First-principles data

Q: What does optB88-vdW+U give for CaCu2Al intermetallic [R-3m, #166]?
A: The density of states within about 0.2 eV of the Fermi energy is 0.463 states/eV per atom and the average Fermi velocity is 7.116 10⁵ m/s.

Task: estimate the DFT-PBEsol result for SnGePb6 [Pmm2, #25] (under an applied pressure of 1 GPa).
Answer: density of states within about 0.2 eV of the Fermi energy 0.261 states/eV per atom

Task: estimate the SevenNet-l3i5 (machine-learned potential) result for Ba3SrMg4 intermetallic [P4/mmm, #123] (+3% strain along the [001] axis, no transverse cell relaxation).
Answer: total energy per atom referenced to zero strain 2.038 meV/atom and σ (uniaxial, tension positive) 0.482 GPa

Q: What does optB88-vdW give for a sheet of MoReS4 (+4.5% biaxial strain in its plane)?
A: The WF is 4.75 eV.

Q: What does TASK give for LiBaYICl5 [P1, #1] (at the lattice parameters of LiBaBiICl5)?
A: The calculated bandgap energy is 5.43 eV.

Q: What does DFT-r2SCAN give for Li8SnSiO8 [Amm2, #38]?
A: The CBM effective mass is 0.69 m_e.

Q: What does rev-vdW-DF2 give for Li2Al2Se3Te [Pm, #6] (at the lattice parameters of In2Al2Se3Te)?
A: The ⟨d_NN⟩ is 2.430 angstrom and the average nearest-neighbor distance at the 4-coordinate Li site is 2.918 angstrom.

Q: What does PBEsol+DMFT give for Co7Pt [Fm-3m] (+1% biaxial strain in the (001) plane)?
A: The largest long-lived d-shell local moment in the paramagnetic state is 0.993 Bohr magnetons, the largest instantaneous d-electron local moment is 1.700 Bohr magnetons and the quasiparticle mass renormalization is 2.390.